1. monoclinic Pb7Se3Te4 (space group No. 8): PBEsol cell length a 7.704 Å, b-axis lattice constant 4.453 Å, cell parameter along the c axis 25.57 Å
2. rhombohedral Zr4NbNi5Sn5 (space group No. 160): r2SCAN cell length a 4.300 Å, cell parameter along the c axis 52.71 Å
3. monoclinic ordered Cd0.75Zn0.25S (space group No. 6): r2SCAN cell length a 7.064 Å, b-axis lattice constant 4.050 Å, cell parameter along the c axis 13.51 Å
4. tetragonal MgCdGe2P4 (space group No. 82), Se_{P}, substitution level 1/16: r2SCAN cell length a 5.762 Å, cell parameter along the c axis 10.86 Å, ⟨d_NN⟩ (dopant site, 4-fold coordination) 2.605 Å, volume change per atom 1.317 %
5. rhombohedral Zn4SSe2Te (space group No. 160): HSE06 cell length a 4.064 Å, cell parameter along the c axis 39.83 Å, density 5.064 g/cm^3, mean NN distance 2.447 Å, shortest interatomic distance 2.352 Å
6. tetragonal V5S4 (space group No. 87), Sb_{V} (12-fold site), substitution level 1/15: r2SCAN cell length a 9.139 Å, cell parameter along the c axis 3.100 Å, ⟨d_NN⟩ (dopant site, 12-fold coordination) 2.714 Å, volume change per atom 2.511 %
7. 4Hb-TaSe2, Pd_{Ta} (site 2 of 2), substitution level 1/12: r2SCAN+D3(BJ) cell length a 3.472 Å, cell parameter along the c axis 25.18 Å, ⟨d_NN⟩ (dopant site, 6-fold coordination) 2.661 Å, volume change per atom 0.402 %
8. tetragonal NpIr2Si2 (space group No. 129): PBEsol (remark: not the ground state) cell length a 4.081 Å, cell parameter along the c axis 9.812 Å
9. Rb, (001) film, about 11 Å thick: PBEsol cell length a 5.693 Å, mean NN distance 4.860 Å, distance between the outermost atomic planes 8.202 Å
10. hexagonal Nb2IrCo3 (space group No. 194): r2SCAN cell length a 4.770 Å, cell parameter along the c axis 8.072 Å
11. orthorhombic SrLa2O4 (space group No. 63), Ba_{La}, Ba doping level: 25%: r2SCAN cell length a 3.602 Å, b-axis lattice constant 12.18 Å, cell parameter along the c axis 11.40 Å, ⟨d_NN⟩ (dopant site, 6-fold coordination) 2.686 Å, volume change per atom 2.777 %
12. monoclinic HfZrSn2S8 (space group No. 10): r2SCAN+D3(BJ) cell length a 6.386 Å, b-axis lattice constant 3.641 Å, cell parameter along the c axis 11.81 Å, density 4.618 g/cm^3, mean NN distance 2.547 Å, β (conventional cell) 91.39 °
13. CsI2Br (space group Pnma): HSE06 cell length a 11.10 Å, b-axis lattice constant 6.869 Å, cell parameter along the c axis 9.976 Å, density 4.074 g/cm^3, mean NN distance 3.044 Å, shortest interatomic distance 2.808 Å
14. RbAcIn2Br6 (space group R3), Zn substituting for In (site 1 of 2), 1 in 6: r2SCAN cell length a 8.153 Å, cell parameter along the c axis 21.74 Å, ⟨d_NN⟩ (dopant site, 6-fold coordination) 3.126 Å, volume change per atom -2.321 %
15. orthorhombic Ru3NiCu3 (space group No. 42): PBEsol cell length a 3.732 Å, b-axis lattice constant 3.731 Å, cell parameter along the c axis 24.55 Å, density 10.73 g/cm^3, mean NN distance 2.511 Å, average bond length from Ru to its 12 closest atoms 2.604 Å
16. monoclinic ZnWO4, Ti_{W}, substitution level 1/4: r2SCAN cell length a 4.623 Å, b-axis lattice constant 5.711 Å, cell parameter along the c axis 4.952 Å, ⟨d_NN⟩ (dopant site, 6-fold coordination) 1.978 Å, volume change per atom -0.542 %